Computed values

r2SCAN run on trigonal intermetallic Mo5Os4Ir15 (P-3m1, #164) finished: bulk modulus K = 376 GPa
r2SCAN run on monoclinic copper selenide (Cu15Se8) (P21, #4) finished: bulk modulus K = 73 GPa
r2SCAN run on orthorhombic La2TeO6 (lanthanum orthotellurate) (P212121, #19) finished: bulk modulus K = 116 GPa
r2SCAN run on cubic scandium niobium carbide (ScNb3C3) (I4132, #214) finished: bulk modulus K = 210 GPa
r2SCAN+rVV10 run on CrB6O12 (R-3) finished: bulk modulus K = 59 GPa
r2SCAN run on monoclinic calcium magnesium nitride (Ca5Mg4N6) (C2/m, #12) finished: bulk modulus K = 94 GPa
r2SCAN run on rhombohedral Ca3(AsO4)2 (tricalcium arsenate) (R-3c, #167) finished: bulk modulus K = 91 GPa
r2SCAN run on Sc2PS (R-3m) finished: bulk modulus K = 102 GPa
r2SCAN run on Co8Au (I4/mmm) finished: bulk modulus K = 203 GPa
r2SCAN+U run on orthorhombic copper titanium oxide (CuTi11O24) (C222, #21) finished: bulk modulus K = 186 GPa
r2SCAN run on orthorhombic calcium zirconium titanium nitride (Ca3ZrTi2N6) (Pmmn, #59) finished: bulk modulus K = 124 GPa
r2SCAN run on rhombohedral ScAsO3 (R-3, #148) finished: bulk modulus K = 34 GPa